We ran GFN1-xTB (tight binding) on ordered W$_{0.5}$Mo$_{0.5}$Se$_{2}$ [P$\bar{3}$m1] (uniaxially strained by -1% along [11$\bar{2}$0]) and found that its strain energy is 0.911 meV per atom and its longitudinal stress in uniaxial tension (+) or compression (−) is -1.527 GPa.
We ran PBE on aluminum orthoarsenate (AlAsO$_{4}$) [P3$_{1}$21] (biaxially strained by +3% in the (0001) plane, cell otherwise fixed) and found that its strain energy is 4.760 meV per atom and its direction-averaged in-plane stress σ$_{ip}$ (positive for tension) is 1.882 GPa.
When Ga2PSb [P-4m2] (+1% biaxial strain in the (001) plane) is calculated with PBEsol, the strain energy is 1.449 meV per atom and the direction-averaged in-plane stress σ$_{ip}$ (positive for tension) is 1.042 GPa.
When Zn2SnGeO6 [R3] (+1% biaxial strain in the (0001) plane) is calculated with r²SCAN, the strain energy is 2.646 meV per atom and the direction-averaged in-plane stress σ$_{ip}$ (positive for tension) is 4.126 GPa.